hydroxylated monoclinic HfO2(-111) surface (2.3 terminal OH/nm², 2.3 bridging OH/nm²), C atom (bonded to H, C and N; one of 2 alike) of intact adsorbed 1,3-dimethylimidazol-2-ylidene, 0.76 nm⁻² coverage / r2SCAN on r2SCAN+rVV10 geometries / Bader effective charge of carbon in the ground state: 0.48 e / Bader atomic charge q(C) in the core-hole final state, hole charge counted: -0.80 e / number of electrons gained by the adsorbate on core-hole formation from Bader analysis, which overestimates the charge transfer: 0.13
CH2C on Si-terminated Mo3Si(110) / optB88-vdW//rev-vdW-DF2 (remark: the same calculation in rev-vdW-DF2 missed its lab check) / formation energy ΔE_f with respect to gaseous CH4 and H2: 2.15 eV
H-Ge(100) surface (2×1, 1 H on each dimer atom), etch step (*Ge)2(*GeH)GeH + NH3(g) → (*Ge)(*GeH)GeH(NH2) + *GeH (NH3 breaking the Ge-Ge back bond), simulation cell of 1.28 nm² / r2SCAN+rVV10 / change in outward dipole moment per cell from the initial surface to the transition state: 0.29 e Å / Hirshfeld charge on the reacting N atom at the transition state: -0.21 e / Hirshfeld charge on the reacting H atom at the transition state: -0.01 e / change Δp in the outward component of the cell's electric dipole moment from the starting surface to the final state with products adsorbed: 0.06 e Å
Sr-doped tetragonal (P42/nmc) Hf0.75Zr0.25O2 with Sr on 3.12% of cation sites and compensating vacancies on 1.56% of O sites, unstressed, disorder represented by a single Hf23Zr8SrO63 quasirandom cell / r2SCAN+rVV10 (remark: the tetragonal cell is distorted, and is tetragonal only on average) / mass density: 9.228 g/cm^3 / ω_eff of the polar phonons: 246 cm^-1
wurtzite ZnO with Li on 8.33% of the cation sites and In on 8.33% of the cation sites, stress-free, one quasi-random Zn40Li4In4O48 cell / DFT-HSE06 (remark: not checked against measurements) / thickness-extensional coupling factor squared, k_t²: 7.8 %
gas-phase dissociative ionization e⁻ + FeCp2 → FeCp⁺ + Cp + 2 e⁻ / ωB97M-V//ωB97X-D3(BJ) (remark: not checked against measurements) / thermodynamic threshold (T = 0 K): 10.75 eV
beta-gallia, V_{Ga}-H_{i} associate, charge -2, at a 4-fold site of Ga, 4-fold site of Ga and a 4-fold site of Ga, C1 symmetry, local vibrational mode: the 2nd highest of 2, a bend or wag of H across its bond to O / RPBE at r2SCAN's lattice / harmonic wavenumber: 869 cm^-1
zinc-blende Si0.5Ge0.5 in F-43m, #216, V_{Si}-H_{i} associate, an ordered alloy, charge -1, spin 1, about C3v symmetry, nucleus: Si with 4 Ge at 2.40 Å, 2.4 Å from the atom with the most spin, mean of 3 alike / r2SCAN on HSE06 geometries / spin-up minus spin-down electron count in the atom's Voronoi cell: 0.024 electrons
one Au atom on free-standing monolayer 1T-HfSe2 with two Se vacancies, one in each face and as close as they can be, where it lands, in a periodic sheet of 46 atoms / HSE06+rVV10 on r2SCAN+rVV10 geometries (remark: the spin state depends on the k-mesh) / E_HOMO − E_vac (atom side): -4.90 eV / E_LUMO vs. vacuum level on the side with the atom: -4.63 eV
gas-phase ion-pair formation e⁻ + GaF3(NHMe2) → GaF2(NHMe2)⁺ + F⁻ + e⁻ / PBE0-D3(BJ)//ωB97X-D3(BJ) (remark: not checked against measurements) / thermodynamic threshold (T = 0 K): 9.11 eV
pristine Ru(0001) slab, band of the antisymmetric C-H stretch of CH3 bonded to three Ru (one mode per cell) at the reacting site before the step Me* + H* → CH4 (earlier: CH4 dissociates at a bond to H), in-plane cell area of 1.0 nm² / r2SCAN+rVV10 / avg. bond length (stretching bonds): 1.120 angstrom / Cartesian force constant of the bonded pair projected onto the bond axis: 23.9 eV/Å²
C dangling bond (backed by three Si) near the interface of nitrided SiO2 on 4H-SiC(11-20), 0.8 Å from interface 1, 4H-SiC side / TASK (remark: one site in one model; shallow levels aren't counted) / lowest-formation-energy charge state with the Fermi level at the valence band edge of 4H-SiC: 0.00 e / defect charge state with the Fermi level at the conduction band edge of 4H-SiC: -1 e